Simulation summary

* Co3Cu (space group R-3m), (11-20)-oriented surface, film thickness 4.9 Å: DFT-HSE06 (remark: doubtful: the cells may be in different spin or electronic states, so their differences needn't come from the stated change) E_vac − E_F 4.4 eV
* ordered Hf0.5Zr0.5As0.5P0.5 (space group P-6m2), (11-20)-oriented surface, film thickness 5.5 Å: DFT-r2SCAN E_vac − E_F 4.0 eV